First-principles data

Calculations on an O atom (bonded to 1 In, 1 Ga and 1 Zn; 3.36 Å from the defect) at interstitial H (charge +1; as a hydroxyl; nearest metals In at 2.5 Å, Ga at 2.5 Å, In at 2.6 Å, Ga at 3.0 Å and Ga at 3.0 Å) in amorphous 1:2:1 indium-gallium-zinc oxide with r2SCAN meta-GGA (remark: such values missed their lab check; a learned potential made the glass; includes a lasting rearrangement of the glass) yield a ¹⁷O C_Q of 5.77 MHz and a η<sub>Q</sub> of 0.56.
Calculations on an O atom (bonded to 1 In, 1 Ga and 1 Zn at 1.82 to 2.10 Å) in a-InGaZnO<sub>4</sub> (quenched, defect-free, sample ID 6) with r2SCAN with semicore states (remark: such values missed their lab check; a learned potential made the glass) yield a ¹⁷O C_Q of -3.20 MHz.
With HSE06 on r2SCAN geometries, we obtain for an O atom (bonded to 3 In and 1 Zn; 2.47 Å from the defect) at an O vacancy (charge +2; the missing O was bonded to 4 In; nearest metals In at 2.3 Å, In at 2.3 Å, In at 2.5 Å, In at 2.6 Å and Ga at 3.7 Å) in amorphous In-Ga-Zn oxide (In:Ga:Zn = 4:1:1) (remark: such values missed their lab check; a learned potential made the glass) a ¹⁷O C_Q of -2.38 MHz.
With r2SCAN meta-GGA, we obtain for an O atom (bonded to 3 Zn at 1.86 to 1.88 Å) in amorphous 1:1:4 indium-gallium-zinc oxide (quenched, defect-free, sample ID 2) (remark: such values missed their lab check; a learned potential made the glass) a ¹⁷O C_Q of 4.63 MHz and a η<sub>Q</sub> of 0.45.